Calculated properties

Crystal; Symmetry; System; Functional; Absorption coefficient at 589 nm [per μm]; Theoretical maximum solar cell efficiency for a film 500 nm thick [%]; ion-clamped dielectric constant within the independent-particle approximation (IPA); Abbe number
rhombohedral calcium vanadium oxide CaVO2; R-3m, no. 166; gap: HSE06, wavelength: 589, thickness: 500; r²SCAN+U with independent particles and HSE06's gap; 0.00; 1.5; 4.52; 17.6